Within r²SCAN+rVV10, a monoclinic Cs₂GeSe₃(201̄) slab [C2/m] (terminated by Cs over Se) is found to have a surface energy per unit area of 0.24 J/m².

A random solid solution of Ir₁.₅Al₂.₅C₃ [R3̄m] was studied in r²SCAN (remark: The cell didn't keep the structure that is given, since its atoms lie 0.32 Å (rms) from their sites, so its values are those of a distorted form), where its ΔH_mix equals 141.9 meV atom⁻¹, its interaction parameter Ω equals 1.059 eV per shared site, its total spin moment per atom equals 0.00 μ_B/atom, its mass per unit volume equals 7.74 g cm⁻³ and its volume expansion relative to Vegard's rule equals 1.7 %.

Within r²SCAN+rVV10, the (010) surface of K3SmAs2S8 [C2/c] (ending in K2S2 (out of K3S2) over 2 As) is found to have a surface energy per unit area of 0.33 J/m².

a tetragonal InMn₂Ti₃(101) slab [P4/mmm] (terminated by Ti over TiIn) was studied in r²SCAN, where its E_vac − E_F equals 3.87 eV.

Within r²SCAN+rVV10, a hole trapped by its own lattice distortion in tetragonal ordered Mg₀.₅Zn₀.₅Se [P4̄m2] (remark: no self-trapped carrier was found) is found to have a polaron binding energy of 0.00 eV.

Within r²SCAN, a tetragonal Mg₁₂Ba(101) slab [I4/mmm] (terminated by Mg over 4 Mg and, on the other side, terminated by Mg over BaMg₄) is found to have an averaged surface energy E_surf of 0.70 J/m² and a directionally averaged mean tensile surface stress f of 0.3 N/m.

Within r²SCAN, an orthorhombic Na₃La₂B₃O₉(010) slab [Amm2] (terminated by LaB over O) is found to have a surface energy per unit area of 0.93 J/m².

Within HSE06, the (110) surface of Cu2BeSnSe4 [I-4] (ending in half a plane of Se over CuBe, from the bulk band edges) is found to have an IP of 6.17 eV.

Within r²SCAN+rVV10, the (100) surface of C14H20CoCuN4O12 [P-1] (ending in O over H and HO) is found to have a sphere-integrated magnetisation of the outermost copper atoms of 0.64 Bohr magnetons and a sphere-integrated magnetisation of the outermost cobalt atoms of 2.58 Bohr magnetons.

a monoclinic CsSbO₂(111̄) slab [C2/c] (terminated by O over Sb, from the bulk band edges) was studied in r²SCAN, where its E_vac − E_CBM equals 2.14 eV.

Within r²SCAN, a monoclinic GaP₂O₆F(101̄) slab [C2/c] (terminated by PO over GaO₄F) is found to have an offset of occupied surface levels above the VB edge of 2.22 eV and a half the trace of the surface stress tensor (tensile positive) of -1.2 N/m.

Within r²SCAN with HSE06 band edges, the point defect Ru_Zr in baddeleyite (ZrO₂) (remark: further charges may be stable) is found to have a (4+/3+) transition level above the valence band of 0.05 eV, a (4+/3+) transition level below the conduction band of 5.16 eV, a (3+/2+) triple donor level above the valence band of 0.36 eV, a (3+/2+) triple donor level below the conduction band of 4.85 eV, a (-/2-) double acceptor level above the valence band of 3.93 eV and a (-/2-) double acceptor level below the conduction band of 1.27 eV.

The point defect Sn_In in tetragonal AlInAg₂Se₄ [I4̄] was studied in HSE06, where its (+/0) donor level above the valence band equals 1.44 eV and its (+/0) donor level below the conduction band equals 0.17 eV.

O on Te's site in ScSiTe3 [P-31m] (in the growth that favours it most) was studied in r²SCAN+rVV10 with HSE06 band edges, where its midgap formation energy equals 1.57 eV.

a monoclinic RuSnTe(010) slab [P2₁/c] (terminated by Sn over Te) was studied in r²SCAN, where its surface energy per unit area equals 1.16 J/m².

Within HSE06, a trigonal LaScP₂O₈(101̄2) slab [P3̄m1] (terminated by O over PO₃, from the bulk band edges) is found to have an IP of 8.43 eV.

monoclinic Cd₂MgCl₆ [C2/m] was studied in r²SCAN+rVV10, where its convex hull distance ΔE_hull equals 7 meV atom⁻¹, its cohesive energy (E_coh) equals 3.06 eV/atom and its mass per unit volume equals 3.56 g cm⁻³.

The point defect P_Ge in monoclinic AlSr₂GeP [P2₁/m] (under the most favorable growth conditions for the defect) was studied in r²SCAN+rVV10 with HSE06 band edges, where its midgap formation energy equals 0.60 eV.

tetragonal SrK₂P₄O₁₂ [I4̄] was studied in r²SCAN, where its convex hull distance ΔE_hull equals 0.0 meV atom⁻¹, its cohesive energy (E_coh) equals 5.29 eV/atom and its mass per unit volume equals 2.84 g cm⁻³. As measured, SrK2P4O12 (I-4) has a density of 2.838 g/cm³ (tetragonal, X-ray diffraction).

The point defect N_O in orthorhombic Zn₂BaO₃ [Immm] (4j site at (0.5, 0, 0.21)) was studied in r²SCAN with HSE06 band edges (remark: further charges may be stable), where its zero-phonon line for electron capture in charge state 0 equals 1.81 eV, its lattice relaxation energy for electron capture by the 0 charge state equals 0.78 eV, its average phonon energy for electron capture in charge state 0 equals 48 meV, its lower bound on the Huang–Rhys factor S for electron capture in charge state 0 equals 16.3, its classical electron capture barrier for charge state 0 equals 0.34 eV and its PL band maximum ħω_max for radiative capture of a CBM electron in charge state 0 equals 1.03 eV.

Within r²SCAN, the (100) surface of Y2RhGa3 [Cm] (ending in half a plane of Y over Y and RhGa and, on the other side, ending in half a plane of Y over Ga) is found to have an averaged surface energy E_surf of 1.47 J/m² and a directionally averaged mean tensile surface stress f of 1.3 N/m.

an orthorhombic InCa₃P₃(101) slab [Pnma] (terminated by Ca over Ca, P and P) was studied in r²SCAN, where its offset of occupied surface levels above the VB edge equals 0.37 eV, its energy separation of unfilled surface states below the conduction-band bottom equals 0.53 eV and its half the trace of the surface stress tensor (tensile positive) equals 0.4 N/m.

Within r²SCAN, a monoclinic IrSm₃O₇(121̄) slab [Pm] (terminated by O over O and O, from the bulk band edges) (remark: 4f levels left out) is found to have an IP of 5.57 eV.

The point defect Zr_Sc in rhombohedral TiSc₂CaO₆ [R3] (crystallographic site 3a located at 0, 0, 0.22) was studied in r²SCAN with HSE06 band edges (remark: further charges may be stable), where its (+/0) donor level above the valence band equals 4.13 eV and its (+/0) donor level below the conduction band equals 1.08 eV.